First-principles data

Within r2SCAN, La2Sc4Si3O2 (space group I4/mmm, #139) is found to have a reflectance (450 nm) of 40 %, a reflectance (550 nm) of 42 %, a reflectance (633 nm) of 41 % and a reflectance (650 nm) of 40 %.
the Ni-Mn-In compound Ni2MnIn (space group I4/mmm, #139) was studied in r2SCAN, where its reflectance (450 nm) equals 37 %, its reflectance (550 nm) equals 50 %, its reflectance (633 nm) equals 50 % and its reflectance (650 nm) equals 50 %.
Within r2SCAN, the scandium rhodium germanide Sc2RhGe3 (space group Cm, #8) is found to have a reflectance (450 nm) of 54 %, a reflectance (550 nm) of 55 %, a reflectance (633 nm) of 55 % and a reflectance (650 nm) of 55 %.
Within r2SCAN, the La-Pd-In compound La2Pd2In (space group Cmmm, #65) is found to have a reflectance (450 nm) of 41 %, a reflectance (550 nm) of 48 %, a reflectance (633 nm) of 49 % and a reflectance (650 nm) of 51 %.
Within r2SCAN, the Co-Ga-Al compound Co3GaAl2 (space group P4/mmm, #123) is found to have a reflectance (450 nm) of 41 %, a reflectance (550 nm) of 51 %, a reflectance (633 nm) of 54 % and a reflectance (650 nm) of 54 %.
Within r2SCAN, the La-Zn-Ga compound LaZnGa6 (space group P4/mmm, #123) is found to have a reflectance (450 nm) of 65 %, a reflectance (550 nm) of 60 %, a reflectance (633 nm) of 60 % and a reflectance (650 nm) of 61 %.
the nickel gold germanide Ni4Au2Ge7 (space group C2/m, #12) was studied in r2SCAN, where its reflectance (450 nm) equals 59 %, its reflectance (550 nm) equals 60 %, its reflectance (633 nm) equals 61 % and its reflectance (650 nm) equals 61 %.
BaAg2Zn (space group R-3m) was studied in r2SCAN, where its reflectance (450 nm) equals 61 %, its reflectance (550 nm) equals 66 %, its reflectance (633 nm) equals 69 % and its reflectance (650 nm) equals 70 %.